With v2-sregTM, we obtain for Er(Ca) in scheelite-type CaMoO4 [I41/a, #88] (1 in 4) a total magnetization of the cell of 2 μB and a maximum site-projected spin moment of 2.716 μB.
Calculations on Cr(Si) in orthorhombic Cu1 O3 Si1 [Pmma, #51] (1 in 8) with r²SCAN (remark: not the ground state) yield a total magnetization of the cell of 10 μB and a maximum site-projected spin moment of 1.668 μB.
With rev-vdW-DF2, we obtain for Ir(Ta) in orthorhombic O5 Ta2 [Cmmm, #65] (1 in 8) (remark: doubtful: the moment doesn't fit the electron count, so bands are partly filled on this k-mesh) a total magnetization of the cell of 1.779 μB and a maximum site-projected spin moment of 0.835 μB.
With GGA-PBEsol, we obtain for Br(Cl) (site 1 of 2) in tetragonal Cl5 F1 Rb2 Re1 [I4mm, #107] (1 in 20) a total magnetization of the cell of 12 μB and a maximum site-projected spin moment of 1.522 μB.
Calculations on Mn(Cd) (next to 1 S and 3 Te) in rhombohedral Cd1 Mg1 S1 Te1 [R3m, #160] (1 in 8) with r2SCAN+rVV10 yield a total magnetization of the cell of 5 μB and a maximum site-projected spin moment of 4.290 μB.
With AK13, we obtain for Al(Pt) in rhombohedral Co1 O6 Pt1 Sr3 [R-3c, #167] (1 in 4) a total magnetization of the cell of 13 μB and a maximum site-projected spin moment of 2.720 μB.
Calculations on In(Mo) in cubic Mo2 O7 Y2 [Fd-3m, #227] (1 in 8) with HSE yield a total magnetization of the cell of 13 μB and a maximum site-projected spin moment of 1.350 μB.
Calculations on neutral V(Ga) (site 2 of 3) in rhombohedral Al3 Ga3 In1 N7 [R3m, #160] (42-atom cell) with SOGGA (remark: doubtful: the moment doesn't fit the electron count, so bands are partly filled on this k-mesh) yield a total magnetization of the cell of 2.02 μB and a maximum site-projected spin moment of 0.487 μB.
Calculations on Sn(Nb) in rhombohedral Cl6 Cs1 Nb1 [R-3m, #166] (1 in 4) with GGA-PBEsol yield a total magnetization of the cell of 0.999 μB and a maximum site-projected spin moment of 0.099 μB.
Calculations on Ti(Sc) (site 1 of 2) in rhombohedral Ga1 O3 Sc1 [R3, #146] (1 in 8) with r²SCAN yield a total magnetization of the cell of 1 μB and a maximum site-projected spin moment of 0.653 μB.
With DFT-LDA, we obtain for Sb substituting for Te in Mg2AgAlTe4 [I-42m] (1 in 20) a total magnetization of the cell of 0.995 μB and a maximum site-projected spin moment of 0.419 μB.
With r²SCAN, we obtain for a neutral O vacancy (site 6 of 7) in K2Cu3Ge5O14 [P-1] (48-atom cell) a total magnetization of the cell of 6 μB and a maximum site-projected spin moment of 0.692 μB.
Calculations on neutral V(As) in tetragonal As1 B4 P2 Sb1 [P-4m2, #115] (32-atom cell) with r2SCAN+D4 yield a total magnetization of the cell of 1 μB and a maximum site-projected spin moment of 0.107 μB.
Calculations on neutral O(i) in triclinic Cr1 F5 S1 Zn1 [P1, #1] (32-atom cell) with GGA-PBEsol yield a total magnetization of the cell of 12 μB and a maximum site-projected spin moment of 2.489 μB.
With GGA-PBEsol, we obtain for Ag(Cd) in orthorhombic Cd1 Ge2 O7 Sn1 [Imma, #74] (1 in 4) a total magnetization of the cell of 1 μB and a maximum site-projected spin moment of 0.412 μB.
With PBEsol+SOC, we obtain for Fe(Pb) in scrutinyite (PbO2) (1 in 8) (remark: doubtful: the moment doesn't fit the electron count, so bands are partly filled on this k-mesh) a total magnetization of the cell of 2.521 μB, a maximum site-projected spin moment of 1.943 μB and a magnitude of the largest atomic orbital magnetic moment of 0.007 μB.
Calculations on Fe(Cu) in triclinic Cu1 Nb2 O6 [P-1, #2] (1 in 4) with r²SCAN (remark: not the ground state) yield a total magnetization of the cell of 7 μB and a maximum site-projected spin moment of 4.057 μB.
With GAM, we obtain for a neutral S vacancy in NaFeS2O8 [C2/m] (36-atom cell) (remark: not the ground state) a total magnetization of the cell of 13 μB and a maximum site-projected spin moment of 4.023 μB.
Calculations on Si substituting for Al in AlB2N3 [P63mc] (12.5% Si) with r²SCAN yield a total magnetization of the cell of 1 μB and a maximum site-projected spin moment of 0.046 μB.
Calculations on neutral In(P) (site 5 of 5) in monoclinic Al3 In2 P5 [Cm, #8] (30-atom cell) with r²SCAN yield a total magnetization of the cell of 1.998 μB and a maximum site-projected spin moment of 0.355 μB.
With r2SCAN+rVV10, we obtain for I(Te) (site 2 of 2) in a sheet of Mo5 S7 Se1 Te2 (16.7% I) a total magnetization of the cell of 1 μB and a maximum site-projected spin moment of 0.564 μB.
Calculations on C substituting for O (3-fold site) in M-YTaO4 [C2/c] (12.5% C) with r²SCAN yield a total magnetization of the cell of 2 μB.
Calculations on neutral V(Bi) in orthorhombic Au1 Bi1 Cs2 [Cmcm, #63] (32-atom cell) with TPSSh (remark: doubtful) yield a total magnetization of the cell of 1 μB.
With optB88-vdW, we obtain for Ca(K) in rhombohedral Ag2 Al1 F6 K1 [R-3, #148] (1 in 4) (remark: doubtful) a total magnetization of the cell of 0.336 μB and a maximum site-projected spin moment of 0.013 μB.
With r2SCAN+rVV10, we obtain for V substituting for Cu in stannite Cu2ZnGeS4 [I-42m] (1 in 10) (remark: doubtful: the moment doesn't fit the electron count, so bands are partly filled on this k-mesh) a total magnetization of the cell of 3.63 μB and a maximum site-projected spin moment of 2.401 μB.
Calculations on neutral V(Ti) in a sheet of Mo1 Te8 Ti2 Zr1 (24-atom cell) with GGA-PBEsol (remark: not the ground state; doubtful) yield a total magnetization of the cell of 0.000 μB.
Calculations on Ga substituting for Zn (site 5 of 7) in CdZn7Te8 [P3m1] (1 in 21) with GGA-PBEsol (remark: doubtful) yield a total magnetization of the cell of 0.250 μB and a maximum site-projected spin moment of 0.058 μB.
With HLE17, we obtain for Na(Y) in wakefieldite (YVO4) (1 in 6) a total magnetization of the cell of 2.002 μB and a maximum site-projected spin moment of 0.260 μB.
With r²SCAN, we obtain for Co(Ta) in orthorhombic Ta1 Te4 [Cccm, #66] (1 in 8) (remark: doubtful: the moment doesn't fit the electron count, so bands are partly filled on this k-mesh) a total magnetization of the cell of 2.152 μB and a maximum site-projected spin moment of 2.066 μB.
Calculations on neutral Au(Se) in tetragonal Au1 Ga1 Se2 [P42/m, #84] (32-atom cell) with r²SCAN yield a total magnetization of the cell of 1 μB and a maximum site-projected spin moment of 0.102 μB.
With HSE, we obtain for Mo(Cr) in cubic Ba2 Cr1 O6 Zr1 [Fm-3m, #225] (1 in 4) a total magnetization of the cell of 8 μB and a maximum site-projected spin moment of 2.624 μB.
With HSE, we obtain for F(N) in tetragonal Mn3 N2 [I4/mmm, #139] (1 in 16) a total magnetization of the cell of 0.790 μB and a maximum site-projected spin moment of 3.698 μB.